First-principles data

| Formula | Space group | Case | Method | Remark | Result |
|---|---|---|---|---|---|
| triclinic Hf2 O8 Ti1 Zr1 | P1 | - | PBEsol | - | ω<sub>max</sub>(Γ) of the simulation cell 769.3 cm-1; energy of mixing ΔE<sub>mix</sub> (reference states: HfTiO<sub>4</sub> and HfZrO<sub>4</sub>, both in space group P21) 2.627 meV atom⁻¹ |
| B6 C3 S1 Se2 | - | freestanding sheet | SevenNet-l3i5 (machine-learned potential) | - | ω<sub>max</sub>(Γ) of the simulation cell 930.0 cm-1 |
| rhombohedral B3 Ga1 P1 Sb3 | R3m | - | PBEsol | - | ω<sub>max</sub>(Γ) of the simulation cell 590.5 cm-1; energy of mixing ΔE<sub>mix</sub> (reference states: GaB<sub>3</sub>P<sub>4</sub> and GaB<sub>3</sub>Sb<sub>4</sub>, both in space group P-43m) 70.22 meV atom⁻¹ |
| LiNa2AgO2 | C2/c | - | PBE | - | ω<sub>max</sub>(Γ) of the simulation cell 512.1 cm-1 |
| cubic S3 Te1 Zn4 | P-43m | - | PBEsol | - | ω<sub>max</sub>(Γ) of the simulation cell 307.3 cm-1; energy of mixing ΔE<sub>mix</sub> (reference states: ZnTe and ZnS, both in space group F-43m) 51.96 meV atom⁻¹ |
| monoclinic Be3 S1 Te2 | Cc | - | PBEsol | - | ω<sub>max</sub>(Γ) of the simulation cell 552.4 cm-1; energy of mixing ΔE<sub>mix</sub> (reference states: BeS and BeTe, both in space group F-43m) 52.73 meV atom⁻¹ |
| cubic perovskite SrSnO<sub>3</sub> | - | - | LDA | - | ω<sub>max</sub>(Γ) of the simulation cell 839.4 cm-1 |
| monoclinic Al4 B1 Ga1 N6 | Cm | - | MACE-MPA-0 (machine-learned potential) | - | ω<sub>max</sub>(Γ) of the simulation cell 846.9 cm-1 |
| rhombohedral Hg2 S1 Se2 Te1 Zn2 | R3m | - | LDA | - | ω<sub>max</sub>(Γ) of the simulation cell 298.3 cm-1 |
| Si5C3 | P-43m | - | WC | - | ω<sub>max</sub>(Γ) of the simulation cell 661.6 cm-1; mixing enthalpy (reference states: Si and C, both in space group Fd-3m) 157.6 meV atom⁻¹ |
| trigonal Ga1 Ge1 H1 Sr1 | P3m1 | - | PBEsol | - | ω<sub>max</sub>(Γ) of the simulation cell 1148 cm-1 |
| ZnCdTe2 | P-4m2 | - | PBE+D3 | doubtful: the pseudopotential, basis or grid may have caused an error | ω<sub>max</sub>(Γ) of the simulation cell 162.2 cm-1 |
| Si3Ge2C3 | Cmm2 | - | PET-OMat-S (machine-learned potential) | - | ω<sub>max</sub>(Γ) of the simulation cell 674.7 cm-1; energy of mixing ΔE<sub>mix</sub> (reference states: Si<sub>5</sub>C<sub>3</sub> and Ge<sub>5</sub>C<sub>3</sub>, both in space group P-43m) 25.56 meV atom⁻¹ |
| monoclinic Ge1 O6 Si2 | C2 | - | r2SCAN | - | ω<sub>max</sub>(Γ) of the simulation cell 1121 cm-1; energy of mixing ΔE<sub>mix</sub> (reference states: SiO<sub>2</sub> and GeO<sub>2</sub>, both in space group P3221) 9.291 meV atom⁻¹ |
| orthorhombic Nb3 O8 | Cmmm | - | PET-OMat-S (machine-learned potential) | - | ω<sub>max</sub>(Γ) of the simulation cell 764.7 cm-1 |
| rhombohedral Ge1 N8 Si5 | R-3m | - | PBEsol | - | ω<sub>max</sub>(Γ) of the simulation cell 927.4 cm-1; energy of mixing ΔE<sub>mix</sub> (reference states: Ge<sub>3</sub>N<sub>4</sub> and Si<sub>3</sub>N<sub>4</sub>, both in space group Fd-3m) 36.69 meV atom⁻¹ |